r²SCAN predicts that orthorhombic Mo2RhNi(110) (space group #47) (film 4.4 angstroms in thickness) has a D(E) averaged from about 0.2 eV below to about 0.2 eV above EF of 0.964 states/eV per atom.
PBEsol predicts that the (010) surface of Pt6Cu5Al (space group Cmmm) (11.7 Å film) has a D(E) averaged from about 0.2 eV below to about 0.2 eV above EF of 0.539 states/eV per atom.